DFT results

silver lithium indium fluoride (AgLi2InF6) (space group R3, No. 146); SevenNet-0 (machine-learned potential); incompressibility: 24 GPa
MgTl2FCl3 (space group Immm, No. 71); CHGNet 0.3.0 (machine-learned potential); incompressibility: 19 GPa
intermetallic RhPd3 (space group Cmmm, No. 65); DFT (r2SCAN); incompressibility: 208 GPa
titanium tungsten nitride (TiWN) (space group P4/nmm, No. 129); DFT (r2SCAN); incompressibility: 270 GPa
AuPb2O2I (space group R-3m, No. 166); DFT (LDA); incompressibility: 62 GPa
WHf2Se3Te3 (space group Cm), at 4 GPa; r²SCAN+rVV10; incompressibility: 60 GPa
ordered Hf0.5Zr0.5TiAs (space group Cmmm, No. 65); DFT (PBEsol); incompressibility: 152 GPa
CaTiRhP2 (space group I-4m2); MACE-MPA-0 (machine-learned potential); incompressibility: 81 GPa
BaCuSi (space group P63/mmc); MACE-MPA-0 (machine-learned potential); incompressibility: 42 GPa
Al2MnGeO6 (space group R3, No. 146), on the lattice of MnAl2SnO6; MACE-MPA-0 (machine-learned potential); incompressibility: 149 GPa
intermetallic Ir3PdCu2 (space group P4mm, No. 99); SevenNet-l3i5 (machine-learned potential); incompressibility: 189 GPa
H4SnNBr3 (space group R3, No. 146); MACE-MPA-0 (machine-learned potential); incompressibility: 11 GPa
AuIn3P2Te2 (space group P-4m2); DFT (r2SCAN); incompressibility: 57 GPa
lead cadmium tin telluride (PbCdSn2Te4) (space group P2/m, No. 10); DFT (r2SCAN); incompressibility: 45 GPa
magnesium lanthanum cobalt antimonide (MgLaCo2Sb2) (space group P-3m1, No. 164); DFT (PBEsol); incompressibility: 98 GPa
YPdSn2 (space group P4/nmm); PET-OMat-S (machine-learned potential); incompressibility: 62 GPa